Computed values

CuInW2S8 [C2/c] by DFT-PBEsol => mean distance between the S site and its first-shell neighbors 2.485 angstrom
Lu2Si2S7 [C2/m, monoclinic] by DFT-r2SCAN => mean distance between the S site and its first-shell neighbors 2.114 angstrom
Ag4SiCS6 [Pm] by DFT-r2SCAN => mean distance between the S site and its first-shell neighbors 1.970 angstrom
S2I [C2/m, monoclinic] by rev-vdW-DF2 => mean distance between the S site and its first-shell neighbors 2.443 angstrom
Ag3POS3 [Cm, monoclinic] by DFT-HSE06 => mean distance between the S site and its first-shell neighbors 2.306 angstrom
C8H18N2S4 [C2/m, monoclinic] by r²SCAN+D3(BJ) => mean distance between the S site and its first-shell neighbors 1.686 angstrom
C2H4N2S2 [P21/c, monoclinic] by r²SCAN+D3(BJ) => mean distance between the S site and its first-shell neighbors 1.654 angstrom
Cu2WS5 [C2/m, monoclinic] by DFT-r2SCAN => mean distance between the S site and its first-shell neighbors 2.300 angstrom
In5BiS9 [Cm] by r²SCAN+D3(BJ) => mean distance between the S site and its first-shell neighbors 2.708 angstrom
BiSbS3 [C2/m] by HSE06+D3 => mean distance between the S site and its first-shell neighbors 2.761 angstrom
Y2Si2S7 [C2/m] by DFT-r2SCAN => mean distance between the S site and its first-shell neighbors 2.116 angstrom
NbWS5 [P21/m, monoclinic] by r²SCAN+rVV10 => mean distance between the S site and its first-shell neighbors 2.443 angstrom